First-principles data

At the PBEsol ΔSCF on r²SCAN+rVV10 geometries level, an O atom (bonded to C) of intact adsorbed CoCp(CO)2 on bare Ir(111) (coverage 0.98 per nm²) (remark: not checked against measurements; partly dissociated, with a bond stretched by over 18%; at best metastable, as a reacted form is lower) shows a core-level O 1s binding-energy shift (relative to O bonded to C in gaseous CoCp(CO)2, after adding the adsorbate-free surface's work function) of -2.16 eV.
According to LAK ΔSCF on r²SCAN geometries, an O atom (bonded to 1 Al at 1.76 Å and 2 Hf at 2.03 to 2.08 Å; bonded to the added Al; 4.0 Å into the amorphous HfO2 from the electrode's outer plane) at Al on Hf's site (3.1 Å into the amorphous HfO2 from the electrode's outer plane) in a stack of TiN(001)/a-HfO2/TiN(001) stack with 5.2 extra O atoms per nm² (remark: atoms' shifts narrowly missed their lab check; one small model of the interface; the stack has a lower, rebuilt form; includes a wider rearrangement of the stack; the shift's zero is unsure by a few tenths of an eV) has an O 1s CLS vs. the mean BE 3–5.5 Å from the metal in defect-free a-HfO2 of -0.37 eV.
At the r²SCAN ΔSCF on HSE06+D3(BJ) geometries level, an O atom (bonded to 2 Al at 1.71 to 1.72 Å with an angle of 116°; 1.4 Å into the amorphous Al2O3 from the interface) in a stack of a-Al2O3-coated MoS2 monolayer (remark: atoms' shifts narrowly missed their lab check; one small model of the interface) shows an O 1s core-level shift with respect to the mean binding energy in the a-Al2O3 interior of -0.84 eV.
According to PBEsol ΔSCF on r²SCAN+rVV10 geometries, an O atom (in CH3O; bonded to C, and to Hf of the surface; accepting 2 H bonds from O) of reacted SiMe3(OMe) (split into C3H9Si (on O) and CH3O (on Hf)) on hydroxyl-covered monoclinic HfO2(-111) with OH densities of 2.3 nm⁻² (terminal) and 2.3 nm⁻² (bridging) (coverage 0.76 per nm²) (remark: not checked against measurements; other products may be lower) has a core-level O 1s binding-energy shift (relative to O bonded to C and Si in gaseous SiMe3(OMe)) of -1.46 eV.
At the RPBE ΔSCF on r²SCAN+rVV10 geometries level, an O atom (bonded to C and Si, and to Ru of the surface) of intact adsorbed SiMe3(OMe) on bare (110) face of RuAl (coverage 1.00 per nm²) (remark: not checked against measurements; at best metastable, as a reacted form is lower) shows a core-level O 1s binding-energy shift (relative to O bonded to C and Si in gaseous SiMe3(OMe), after adding the adsorbate-free surface's work function) of -0.30 eV.
At the LAK ΔSCF on r²SCAN geometries level, an O atom (neighbours Ga at 1.77 Å (which has 4 O), Ga at 1.85 Å (4 O), Zn at 2.01 Å (4 O); 3.07 Å from the defect) at an O vacancy holding one H (charge +1; as H on metal; the missing O was bonded to 2 Ga and 1 Zn; nearest metals Ga at 1.8 Å, Zn at 1.8 Å, Ga at 2.9 Å, Zn at 3.8 Å and Ga at 3.9 Å) in amorphous InGaZnO4 (remark: not checked against measurements; a learned potential made the glass; without the cell's charged background, about 0.2 eV higher per unit of positive charge) shows an O 1s core-level shift (CLS) from the mean O binding energy in the pristine film of 0.73 eV.
According to HSE06 ΔSCF, an O atom (bonded to 2 Si at 1.64 to 1.65 Å and 1 Hf at 2.48 Å; 1.7 Å from the defect's centre; 0.7 Å into the amorphous SiO2 from the interface) at an O vacancy (charge +2; 0.2 Å into the monoclinic HfO2 from the interface) in a stack of monoclinic HfO2(001) on amorphous SiO2 (remark: atoms' shifts narrowly missed their lab check; one small model of the interface; includes a wider rearrangement of the stack; atoms move off their sites; the defect has rebonded away from its first site; not converged with the cell's size) has an O 1s chemical shift relative to the same atom in the absence of the defect of 1.98 eV.
According to HSE06 ΔSCF on r²SCAN geometries, the Cu(i)–C(Si) center in alpha-quartz SiO2 [P3221] (charge +1, atom: O with 1 C at 1.45 Å, 1 Si at 1.68 Å and 1 Cu at 2.06 Å, 1.4 Å from the defect) (remark: such values missed their lab check) has a change in oxygen 1s binding energy from its perfect-crystal value of 1.65 eV.
At the LAK ΔSCF on r²SCAN geometries level, an O atom (neighbours Ga at 1.87 Å (which has 3 O), In at 2.06 Å (6 O), In at 2.11 Å (6 O); 3.18 Å from the defect) at an O vacancy holding one H (charge -1; as H on metal; the missing O was bonded to 3 In and 1 Ga; nearest metals Ga at 1.6 Å, In at 1.7 Å, In at 2.3 Å, In at 2.5 Å and Ga at 3.7 Å) in In-Ga-Zn oxide (amorphous, 3:2:1 metal atomic ratio) (remark: not checked against measurements; a learned potential made the glass; it may ionize in a larger cell; metals trap two of the electrons, and in HSE06 such forms are almost never as stable as charge +1; without the cell's charged background, about 0.2 eV higher per unit of positive charge) shows an O 1s core-level shift (CLS) from the mean O binding energy in the pristine film of -0.79 eV.
According to PBEsol ΔSCF on r²SCAN geometries, Al on Ga's site in beta-Ga2O3 [C2/m] (charge 0, on the Ga site with 6 O at 1.94 to 2.07 Å, atom: O with 2 Ga at 1.84 to 1.95 Å and 1 Al at 1.88 Å, 1.9 Å from the defect) (remark: such values missed their lab check) has an O 1s XPS chemical shift vs. the equivalent site in the defect-free crystal of -0.01 eV and a ΔE_B(O 1s) relative to the perfect-crystal O site average of -0.23 eV.
At the PBEsol ΔSCF on r²SCAN geometries level, Ga(Ge) in rutile GeO2 (charge -1, atom: O with 2 Ge at 1.85 Å and 1 Ga at 1.94 Å, 1.9 Å from the defect) (remark: such values missed their lab check) shows a change in oxygen 1s binding energy from its perfect-crystal value of -0.73 eV.
At the PBEsol ΔSCF on r²SCAN+rVV10 geometries level, an O atom (bonded to C; accepting an H bond from N, accepting an H bond from O) of intact adsorbed hexafluoroacetylacetone (enol) on β-Si3N4(0001) with 6.0 NH2 and 6.0 NH per nm² (coverage 0.67 per nm²) (remark: not checked against measurements; at best metastable, as a reacted form is lower) shows a core-level O 1s binding-energy shift (relative to O bonded to C in gaseous Hhfac) of -4.33 eV.
According to LAK ΔSCF on r²SCAN geometries, a hydroxyl's O at interstitial H (charge +1) in amorphous indium-gallium oxide (1:2 In:Ga) (remark: a learned potential made the glass; without the cell's charged background, about 0.2 eV higher per unit of positive charge; some sites include a lasting rearrangement of the glass) has a mean O 1s core-level binding-energy shift over 8 sites (relative to the O mean in the defect-free film) of 1.17 eV, a lowest O 1s core-level shift among 8 sites, relative to the mean O 1s binding energy of the defect-free film of 0.72 eV and a ΔBE(O 1s) relative to the O mean in the defect-free film (max of 8 sites) of 1.72 eV.
At the r²SCAN ΔSCF level, Si on Al's site in α-Al2O3 [R-3c] (charge -1, atom: O with 1 Si at 1.72 Å and 3 Al at 1.94 to 2.06 Å, 1.7 Å from the defect) (remark: such values missed their lab check) shows a change in oxygen 1s binding energy from its perfect-crystal value of 0.24 eV, an initial-state component of the oxygen 1s XPS chemical shift, referenced to the defect-free host of 0.57 eV and a screening contribution to the O 1s binding-energy shift with respect to the pristine crystal of -0.33 eV.
At the PBEsol ΔSCF on r²SCAN geometries level, F on O's site in rutile SnO2 [P42/mnm] (charge +1, atom: O with 3 Sn at 2.04 to 2.11 Å and 1 F at 2.60 Å, 2.6 Å from the defect) (remark: such values missed their lab check) shows a change in oxygen 1s binding energy from its perfect-crystal value of 0.68 eV.
According to r²SCAN ΔSCF on HSE06 geometries, an O atom (bonded to 1 Al at 1.76 Å, 1 Ga at 1.99 Å and 1 In at 2.26 Å; 2.7 Å from the defect's centre; 0.6 Å into the amorphous In3GaZn2O8 from the interface) at an O vacancy (charge 0; 2.8 Å into the amorphous In3GaZn2O8 from the interface) in a stack of amorphous Al2O3 on amorphous In3GaZn2O8 (remark: atoms' shifts narrowly missed their lab check; one small model of the interface; includes a wider rearrangement of the stack; not converged with the cell's size) has a ΔE_B(O 1s) referenced to the average line position inside the a-In3GaZn2O8 layer without the defect of 0.25 eV.